Calculations on gaseous AuCl(PF3) (name: chloro(trifluorophosphine)gold) with binary-encounter-Bethe (BEB) theory on Hartree-Fock orbitals with an ωB97M-V threshold (remark: not checked against measurements; Hartree-Fock's electronic state may differ from DFT's) yield an electron-impact ionization rate constant (Maxwellian EEDF, T_e = 2 eV) of 2.6e-16 m³/s, an electron-impact ionization rate constant (Maxwellian EEDF, T_e = 3 eV) of 2.2e-15 m³/s, an electron-impact ionization rate constant (Maxwellian EEDF, T_e = 5 eV) of 1.5e-14 m³/s and an electron-impact ionization rate constant (Maxwellian EEDF, T_e = 10 eV) of 8e-14 m³/s. Calculations on gaseous Zr(CH2tBu)Cl3 (name: trichloro(neopentyl)zirconium) with binary-encounter-Bethe (BEB) theory on Hartree-Fock orbitals with an ωB97M-V threshold (remark: not checked against measurements; Hartree-Fock's electronic state may differ from DFT's) yield an electron-impact ionization rate constant (Maxwellian EEDF, T_e = 2 eV) of 3.6e-16 m³/s, an electron-impact ionization rate constant (Maxwellian EEDF, T_e = 3 eV) of 3.6e-15 m³/s, an electron-impact ionization rate constant (Maxwellian EEDF, T_e = 5 eV) of 2.8e-14 m³/s and an electron-impact ionization rate constant (Maxwellian EEDF, T_e = 10 eV) of 1.6e-13 m³/s. Calculations on gaseous AsBr (name: arsenic monobromide) with binary-encounter-Bethe (BEB) theory on Hartree-Fock orbitals with an ωB97M-V threshold (remark: not checked against measurements) yield an electron-impact ionization rate constant (Maxwellian EEDF, T_e = 2 eV) of 4.7e-16 m³/s, an electron-impact ionization rate constant (Maxwellian EEDF, T_e = 3 eV) of 3.2e-15 m³/s, an electron-impact ionization rate constant (Maxwellian EEDF, T_e = 5 eV) of 1.7e-14 m³/s and an electron-impact ionization rate constant (Maxwellian EEDF, T_e = 10 eV) of 7.3e-14 m³/s. With binary-encounter-Bethe (BEB) theory on Hartree-Fock orbitals with an ωB97M-V threshold, we obtain for gaseous W(NH3) (name: amminetungsten) (remark: not checked against measurements; Hartree-Fock's electronic state may differ from DFT's) an electron-impact ionization rate constant (Maxwellian EEDF, T_e = 2 eV) of 2.7e-15 m³/s, an electron-impact ionization rate constant (Maxwellian EEDF, T_e = 3 eV) of 1.1e-14 m³/s, an electron-impact ionization rate constant (Maxwellian EEDF, T_e = 5 eV) of 3.9e-14 m³/s and an electron-impact ionization rate constant (Maxwellian EEDF, T_e = 10 eV) of 1.2e-13 m³/s. Calculations on gaseous FeF2(CO) (name: carbonyldifluoroiron) with binary-encounter-Bethe (BEB) theory on Hartree-Fock orbitals with an ωB97M-V threshold (remark: not checked against measurements; Hartree-Fock's electronic state may differ from DFT's) yield an electron-impact ionization rate constant (Maxwellian EEDF, T_e = 2 eV) of 2.9e-17 m³/s, an electron-impact ionization rate constant (Maxwellian EEDF, T_e = 3 eV) of 3.7e-16 m³/s, an electron-impact ionization rate constant (Maxwellian EEDF, T_e = 5 eV) of 3.8e-15 m³/s and an electron-impact ionization rate constant (Maxwellian EEDF, T_e = 10 eV) of 3e-14 m³/s. Calculations on gaseous Al(vinyl)3 (name: trivinylaluminium) with binary-encounter-Bethe (BEB) theory on Hartree-Fock orbitals with an ωB97M-V threshold (remark: not checked against measurements) yield an electron-impact ionization rate constant (Maxwellian EEDF, T_e = 2 eV) of 5.3e-16 m³/s, an electron-impact ionization rate constant (Maxwellian EEDF, T_e = 3 eV) of 4.2e-15 m³/s, an electron-impact ionization rate constant (Maxwellian EEDF, T_e = 5 eV) of 2.6e-14 m³/s and an electron-impact ionization rate constant (Maxwellian EEDF, T_e = 10 eV) of 1.3e-13 m³/s. Calculations on gaseous Ga(C5Me5) (name: (pentamethylcyclopentadienyl)gallium) with binary-encounter-Bethe (BEB) theory on Hartree-Fock orbitals with an ωB97M-V threshold (remark: not checked against measurements) yield an electron-impact ionization rate constant (Maxwellian EEDF, T_e = 2 eV) of 1.7e-15 m³/s, an electron-impact ionization rate constant (Maxwellian EEDF, T_e = 3 eV) of 9.4e-15 m³/s, an electron-impact ionization rate constant (Maxwellian EEDF, T_e = 5 eV) of 4.6e-14 m³/s and an electron-impact ionization rate constant (Maxwellian EEDF, T_e = 10 eV) of 2.1e-13 m³/s. With binary-encounter-Bethe (BEB) theory on Hartree-Fock orbitals with an ωB97M-V threshold, we obtain for gaseous TiCp(OMe)3 (name: (cyclopentadienyl)trimethoxotitanium) (remark: not checked against measurements; Hartree-Fock's electronic state may differ from DFT's) an electron-impact ionization rate constant (Maxwellian EEDF, T_e = 2 eV) of 5.9e-16 m³/s, an electron-impact ionization rate constant (Maxwellian EEDF, T_e = 3 eV) of 4.5e-15 m³/s, an electron-impact ionization rate constant (Maxwellian EEDF, T_e = 5 eV) of 3e-14 m³/s and an electron-impact ionization rate constant (Maxwellian EEDF, T_e = 10 eV) of 1.6e-13 m³/s.